First-principles data

At the LDA level, a 2D sheet of BiSbI5Br (remark: doubtful: it includes the strain energy of another functional's geometry) shows an alloy formation energy referenced to the corresponding BiSbI6 and BiSbBr6 sheets of 1.694 meV atom⁻¹.
At the MACE-MPA-0 (machine-learned potential) level, a sheet of BiSbI2Br4 (remark: doubtful: the cell and its end members may not have kept one structure) shows an alloy formation energy referenced to the corresponding BiSbI6 and BiSbBr6 sheets of 2.725 meV atom⁻¹.